Compound  Symmetry  Case  Theory  Remark  Result
fluorite-type CoSi2  Fm-3m  point defect S_Co  DFT-r2SCAN  not checked against measurements  relaxation volume 9.0 Å³; slope of the defect formation energy versus biaxial strain in the (001) plane (tensile positive) -89 meV/%; formation energy change per unit tensile strain under [100] uniaxial stress -28 meV/%
a-HfO2 (6.7 OH/nm²)  -  BCl3 adsorbed, 1.19 nm² cell  ωB97M-V//r²SCAN+rVV10  not checked against measurements; includes a surface proton's move; one patch of a glass that a learned potential made  energy change on adsorption of the intact molecule (negative if bound) -2.25 eV
an isolated pair of neutral He and O atoms  -  lowest electronic state found, classical scattering by the repulsive part of the potential, by centre-of-mass energy  scalar-relativistic MP2  not checked against measurements  diffusion cross-section Q⁽¹⁾ at E = 100 eV 0.544 Å²; diffusion cross-section Q⁽¹⁾ at E = 300 eV 0.257 Å²; diffusion cross-section Q⁽¹⁾ at E = 1000 eV 0.0831 Å²; diffusion cross-section Q⁽¹⁾ at E = 3000 eV 0.0214 Å²
α-quartz SiO2  P3_221  F_O–P_Si pair, charge +1, spin 1/2, about C1 symmetry, nucleus: Si with 4 O at 1.59 to 1.68 Å, 2.97 Å from the atom with the most spin, mean of 2 alike  r²SCAN on HSE06 geometries  this charge is never the stable one; the isotropic part lacks core polarization  isotropic ²⁹Si hyperfine parameter A_iso 3.19 MHz; ²⁹Si anisotropic HFCC A_aniso (A∥ = A_iso + 2A_aniso) 0.33 MHz
amorphous InGaZnO4 (cooled at 3 K/ps)  -  O atom (neighbours Ga at 1.93 Å (which has 4 O), Ga at 1.98 Å (5 O), Zn at 2.06 Å (4 O), In at 2.33 Å (6 O); 2.44 Å from the defect) at an O vacancy (charge 0; the missing O was bonded to 1 In, 1 Ga and 2 Zn; nearest metals Zn at 1.4 Å, Zn at 1.7 Å, In at 2.3 Å, Ga at 2.7 Å and Ga at 3.1 Å)  LAK on r²SCAN geometries  such values missed their lab check; a learned potential made the glass; includes a lasting rearrangement of the glass  ¹⁷O QCC (C_Q) -3.33 MHz; electric-field-gradient (EFG) asymmetry η 0.58
the aqueous cleavage of the Ge-H bond of GeF3-H by HF2⁻  -  3 further explicit waters, etchant at 1 mol/L, associative path  LC-ωPBE-D3(BJ)/SMD//B3LYP-D4  this method missed its lab check; the change with temperature is unreliable; ωB97M-V's barriers for Ge and SiGe are far above those from measured etch rates  per-bond log10 TST rate (rate in s⁻¹) for 1 M etchant at T = 80 °C 3.9
bare Cu(111)  -  surface Cu atom (bonded to 9 Cu, and to O of the adsorbate; 0.1 Å above the adsorbate-free surface's top heavy atom; one of 2 alike) beside the adsorbed product of the step MoO2Cl2 → MoO2Cl* + Cl*, coverage 1.14 per nm²  r²SCAN+rVV10  the product may have lower forms  lower end of the Cu–Cu bond-length range 2.49 Å; maximum bond distance r_max(Cu–Cu) 2.61 Å; d(Cu–O_ads) 2.08 Å
reaction Al(Me-amd)(CH3)* → Al(Me-amd)* + CH3* on Ru(0001)  -  Me-amd: N,N'-dimethylacetamidinate  r²SCAN+rVV10//rev-vdW-DF2  the same calculation in rev-vdW-DF2 missed its lab check; no saddle, as the path falls straight to the products  barrier along the proposed path, relative to the adsorbed reactant 0.45 eV
Mg-doped GaN (P63mc, 6.25% of Ga sites substituted, 2.7×10²¹ cm⁻³)  -  periodic array of neutral dopants, at the undoped r2SCAN lattice, no spin-orbit coupling  DFT-r2SCAN  the same calculation in HSE06 missed its lab check  calculated E_g(charged) − E_g(neutral) for the undoped host with as many holes in jellium 0.066 eV; blue shift of the absorption edge of the undoped host at the same hole concentration in jellium 0.554 eV; hole optical effective mass (undoped host, same hole concentration, jellium background) 1.45 m0; bare plasma energy of the undoped host with the same number of holes in jellium 1.61 eV
two-layer ZrSe2 in antiparallel alignment with one layer translated half the way from AbC AcB to AbC BaC stacking  -  at +2% biaxial strain, sites lettered from the bottom, anions in capitals  DFT (LDA)  not checked against measurements  relative energy ΔE (reference: AbC AcB stacking) 12.37 meV per unit cell; interlayer distance between facing atomic planes 3.019 Å
rutile TiO2  P4_2/mnm  point defect Ta_i  DD-RSH-CAM  a lower state may be missing; an unsure finite-size correction; the guest may have taken a host atom's site; this method missed its lab check on levels  zero-phonon line (ZPL) for hole capture at q = +4 3.41 eV; relaxation energy for hole capture in charge state +4 0.94 eV; ⟨ħω⟩ (h⁺ capture, initial q = +4) 81 meV; HR factor S, lower limit (h⁺ capture, charge state +4) 11.6; classical hole capture barrier (q = +4) 1.62 eV; peak photon energy emitted if hole capture by the +4 charge state is radiative 2.47 eV
gas-phase dissociative ionization e⁻ + AlH(OMe) → Al(OMe) + H⁺ + 2 e⁻  -  -  CCSD(T)//ωB97X-D3(BJ)  not checked against measurements  thermodynamic threshold energy at 0 K 15.01 eV
dissociative ionization of gaseous AlHF2 into AlHF + F⁺ + 2 e⁻ by electron impact  -  -  r²SCAN-D4//ωB97X-D3(BJ)  not checked against measurements  thermodynamic threshold energy at 0 K 24.15 eV
clean C54-TiSi2(001)  -  surface Ti atom (bonded to 8 Si, and to N of the adsorbate; 0.1 Å below the adsorbate-free surface's top heavy atom) beside reacted NO (split into N (on Si and Ti) and O (on Si and Ti)), coverage 0.64 per nm²  r²SCAN ΔSCF on r²SCAN+rVV10 geometries  its lab check passed, but had no case like this; the thin slab distorts; the surface is metastable, as it has a lower form; other products may be lower  Ti 2p3/2 CLS relative to the substrate component 0.43 eV; Ti 2p3/2 initial-state shift vs. the substrate line 0.76 eV; Ti 2p3/2 core-level shift from the substrate line (final-state part only) -0.33 eV
cubic In3AlAs4  P-43m  point defect Cr_Al, an ordered alloy, with the pure elements as reservoirs  rev-vdW-DF2 with HSE06 band edges  not checked against measurements  formation energy with the Fermi level at midgap 1.90 eV; favored charge state for the Fermi level at the gap center 1 e
polar orthorhombic (Pca21) Hf0.5Zr0.5O2  -  (011) film at +3% biaxial strain, one quasi-random Hf16Zr16O64 cell  r²SCAN+rVV10  -  volume per cation 34.77 Å³; average polar anion displacement relative to the fluorite structure 0.252 Å; mean of the two in-plane normal stresses (positive in tension) 9.6 GPa